Computed values

Sr2ScIr4Sn3 [P-4m2] by r2SCAN => volume-normalized absorption cross section of a small nanosphere in water (400–700 nm) 16 μm²/μm³, volume-normalized absorption cross section of a small nanosphere in water (700–1350 nm) 6.0 μm²/μm³
Nb6NiAl2 [P-62m] by r2SCAN => volume-normalized absorption cross section of a small nanosphere in water (400–700 nm) 12 μm²/μm³, volume-normalized absorption cross section of a small nanosphere in water (700–1350 nm) 3.7 μm²/μm³
ZrTaS4 [C2/m] by r2SCAN+rVV10 => volume-normalized absorption cross section of a small nanosphere in water (400–700 nm) 16 μm²/μm³, volume-normalized absorption cross section of a small nanosphere in water (700–1350 nm) 8.6 μm²/μm³
RbV3Sb5 [P6/mmm] by r2SCAN+rVV10 => volume-normalized absorption cross section of a small nanosphere in water (400–700 nm) 12 μm²/μm³, volume-normalized absorption cross section of a small nanosphere in water (700–1350 nm) 5.4 μm²/μm³
Sr3Ir4Zn2 [C2/m] by r2SCAN => volume-normalized absorption cross section of a small nanosphere in water (400–700 nm) 15 μm²/μm³, volume-normalized absorption cross section of a small nanosphere in water (700–1350 nm) 6.4 μm²/μm³
PdPtAgBi [F-43m] by r2SCAN => volume-normalized absorption cross section of a small nanosphere in water (400–700 nm) 12 μm²/μm³, volume-normalized absorption cross section of a small nanosphere in water (700–1350 nm) 8.1 μm²/μm³
Mg2CuIn2 [Ibam] by r2SCAN => volume-normalized absorption cross section of a small nanosphere in water (400–700 nm) 7.4 μm²/μm³, volume-normalized absorption cross section of a small nanosphere in water (700–1350 nm) 1.6 μm²/μm³
Ag2ZrIn [Fm-3m] by r2SCAN => volume-normalized absorption cross section of a small nanosphere in water (400–700 nm) 14 μm²/μm³, volume-normalized absorption cross section of a small nanosphere in water (700–1350 nm) 6.5 μm²/μm³